DFT results

tetra-auricupride (AuCu); HSE06 hybrid DFT; DOS within ~0.2 eV of EF 0.239 states/eV per atom
ScMnTiSi2 in C2/m, No. 12; GGA-PBEsol; cell volume per atom 14.9 Å3/atom
Mg3Cd2HgTe6 in Cm, No. 8, uniaxial strain ε = -3% along [100]; r2SCAN meta-GGA; cell volume per atom 34.2 Å3/atom
36H-SiC in P3m1, +2.25% shear strain between [0001] and [11-20]; HSE06 hybrid DFT; effective mass of electrons 0.49 m0; vs experiment: unstrained SiC (6H, P63mc): electron mass 0.61 m_e
C6H5I2N in P212121; rVV10 (remark: doubtful); effective mass of electrons 2.01 m0
Ti6O in P-31m, No. 162; PBEsol+U; DOS within ~0.2 eV of EF 0.675 states/eV per atom
Zr4Pt2NiPd in Pm; HSE06 hybrid DFT; calculated VBM–CBM gap 0.00 eV
Cs2RuCl5Br in I4mm, No. 107, uniaxially strained by +1.5% along [100], zero transverse strain; r2SCAN meta-GGA; net spin moment 0.22 Bohr magnetons per atom
anti-CdI2-type Ti2O; PBEsol+U; DOS within ~0.2 eV of EF 0.344 states/eV per atom; average vF 4.119 10⁵ m/s
Pb3MgS4 in Cmmm, No. 65; MACE-MPA-0 (machine-learned potential); K0 53 GPa
CO2-III, P = 2 GPa; HISS; calculated VBM–CBM gap 9.52 eV
CoAg5 in Cmmm; SevenNet-l3i5 (machine-learned potential) (remark: not the ground state); softest optical mode frequency at q = 0 (negative if unstable) 96.67 cm^-1
Ca2LaPt2PdGa3 in Amm2, at 3 GPa; SCAN+rVV10; DOS within ~0.2 eV of EF 0.544 states/eV per atom
Pb3Hg4Se2Te5 in R3m, No. 160; r2SCAN meta-GGA; formation energy from the elements -0.26 eV atom⁻¹
BaCuSO in Pmmm, No. 47, uniaxial strain ε = -0.75% along [001]; GGA-PBEsol; calculated VBM–CBM gap 0.00 eV
Rb2TiH5 in P4/mmm; SevenNet-l3i5 (machine-learned potential); softest optical mode frequency at q = 0 (negative if unstable) -362.5 cm^-1